Simulation summary

compound & case & functional & remark & half the slab's total excess 2D stress along the 5.06 Å lattice vector (tensile positive) [N/m] & excess in-plane normal force per unit width per face perpendicular to the 5.06 Å cell edge (positive in tension) [N/m] & absolute in-plane excess shear stress per surface parallel to the 5.06 Å cell edge [N/m] \\
\hline
a free-standing (010) film of 2 cation layers cut from antipolar orthorhombic (Pbca) Hf0.5Zr0.5O2 & indexed on a 10.0 × 5.2 × 5.1 Å cell, Hf and Zr in alternate planes, bare & r²SCAN+rVV10 & not checked against measurements; the film left that phase as it relaxed, and what it became depends on the search & -1.55 & -3.51 & 0.00 \\